At the HSE06 level, Ta2NbTe4Se2 (P3m1) shows a max abs(m) in Nb atomic spheres of 0.64 μ_B and a max abs(m) in Ta atomic spheres of 0.42 μ_B.
According to HSE06, KCdCo2Cl8 (P-1) has a max abs(m) in Co atomic spheres of 2.72 μ_B and a max abs(m) in Cl atomic spheres of 0.21 μ_B.
At the HSE06 level, Tl3VBr7 (C2) shows a max abs(m) in V atomic spheres of 1.79 μ_B, a max abs(m) in Br atomic spheres of 0.23 μ_B and a max abs(m) in Tl atomic spheres of 0.16 μ_B.
According to HSE06, Cs2VIBr5 (I4mm) has a max abs(m) in V atomic spheres of 1.06 μ_B.
According to HSE06, Ba3Mn2Ge4O14 (C2) has a max abs(m) in Mn atomic spheres of 3.34 μ_B.
According to HSE06, TlFeCrF6 (Cc) has a max abs(m) in Fe atomic spheres of 3.50 μ_B and a max abs(m) in Cr atomic spheres of 2.43 μ_B.
According to HSE06, Sr12Ti8O27 (P-1) has a max abs(m) in Ti atomic spheres of 0.53 μ_B.
According to HSE06, Fr2TaI6 (I4/mmm) has a max abs(m) in Ta atomic spheres of 0.69 μ_B.
According to HSE06, BaRhF6 (R-3m) has a max abs(m) in Rh atomic spheres of 0.62 μ_B.
According to HSE06, Sr5RhCl5 (C2/m) has a max abs(m) in Rh atomic spheres of 0.21 μ_B.
According to HSE06, NiFeCrO4 (P21) has a max abs(m) in Fe atomic spheres of 4.03 μ_B, a max abs(m) in Cr atomic spheres of 2.45 μ_B, a max abs(m) in Ni atomic spheres of 1.66 μ_B and a max abs(m) in O atomic spheres of 0.17 μ_B.
At the HSE06 level, ZnPt2RhO6 (Cmmm) shows a max abs(m) in Rh atomic spheres of 0.25 μ_B.